First-principles data

compound	system	theory	remark	shift of the vacuum level by the adsorbate (relative to the adsorbate-free surface) [eV]
α-cristobalite SiO$_{2}$(101) with OSiMe3 and OH coverages of 2.4 and 2.4 nm⁻²	intact adsorbed EtCOOH, areal coverage of 0.61 per square nanometer	r²SCAN on r²SCAN+rVV10 geometries	one of several forms of this termination; at best metastable, as a reacted form is lower	-0.15